Calculated properties

compound	symmetry	system	theory	remark	result
Al3 Ga1 P4	P-43m, cubic	copper-for-aluminum substitution, ordered phase of the alloy	r2SCAN with HSE06 band edges + a polaron self-interaction correction	such peaks were too low in GaN; this method missed its lab check on levels	emission peak energy for radiative electron capture in charge state -1 0.73 eV
HZO	P21, monoclinic	bromine-for-oxygen substitution, ordered alloy, substitution at a 2a site surrounded by 2 zirconium, 1 hafnium and 1 oxygen atoms, on average 2.21 Å away	r2SCAN with HSE06 band edges + a polaron self-interaction correction	such peaks were too low in GaN; this method missed its lab check on levels	luminescence band maximum for radiative capture of a hole by the defect with charge 0 4.08 eV